crystal; space group; method; result
Hf4PdC2; Cmcm; r2SCAN; maximum ρλ over the transport axes 54.2 ×10⁻¹⁶ Ω m²
rhombohedral PtAgB; R-3m, #166; r2SCAN; maximum ρλ over the transport axes 46.7 ×10⁻¹⁶ Ω m²
hexagonal V12As7; P-6, #174; r2SCAN; "maximum ρλ over the transport axes 74.8 ×10⁻¹⁶ Ω m²; transport spin polarization Pt 43 %"
rhombohedral Sn3IrS8; R-3m, #166; r2SCAN+rVV10; maximum ρλ over the transport axes 52.3 ×10⁻¹⁶ Ω m²
tetragonal SrPtGe3; I4mm, #107; r2SCAN; maximum ρλ over the transport axes 20.4 ×10⁻¹⁶ Ω m²
tetragonal ScNb2Ge2; P4/mbm, #127; r2SCAN; maximum ρλ over the transport axes 73.8 ×10⁻¹⁶ Ω m²
tetragonal ZrIn2Sb; P4mm, #99; r2SCAN; maximum ρλ over the transport axes 18.4 ×10⁻¹⁶ Ω m²
tetragonal Sr2PdZn3Ga4; P-4m2, #115; r2SCAN; maximum ρλ over the transport axes 26.6 ×10⁻¹⁶ Ω m²